First-principles data

r2SCAN gives the Zr-W-Mo compound ZrW6Mo5 (Immm) an average volume per atom of 16 Å3/atom.

r2SCAN gives the Mo-Co-Pt compound MoCo4Pt (F-43m) a calculated VBM–CBM gap of 0.0 eV.

r2SCAN predicts that Mg2Au5Ge (Cmmm) has a n(Au 5d) per atom summed over filled states of 9.7, a normalized first moment of the occupied Au 5d projected density of states about EF of -4.90 eV, a n(Ge 4s) per atom summed over filled states of 1.8, a normalized first moment of the occupied Ge 4s projected density of states about EF of -8.32 eV, a n(Ge 4p) per atom summed over filled states of 3.2 and a normalized first moment of the occupied Ge 4p projected density of states about EF of -3.94 eV.

r²SCAN+rVV10 gives lead gallium chloride (Pb3GaCl7) (C2/m) an electron density-of-states effective mass of 1.4 m_e, an effective density of states for electrons at T = 300 K of 4.2e+19 per cm³, an energy separation to the next conduction band of 0.27 eV, an effective hole mass of 1.6 m_e, a mdh* of 3.0 m_e and a hole effective density of states (Nv) at 300 K of 1.3e+20 per cm³.